Computed values

At the HISS level, an O vacancy with 2 La in place of 2 Hf beside it near the interface of amorphous HfO2 on monolayer WS2 (a-HfO₂ side of interface 1, d = 1.1 Å) (remark: one site in one model; the defect moves or rebonds away from this site; a lower structure may be missing; a nearby site is lower; a lower state of another sort isn't counted; a hybrid's energy for a metal is a doubtful reference; not checked against measurements) shows a passivation reaction energy (negative if exothermic) exchanging atoms with double hcp La and hcp Hf (Fermi level at mid-gap of monolayer WS2) of 2.35 eV.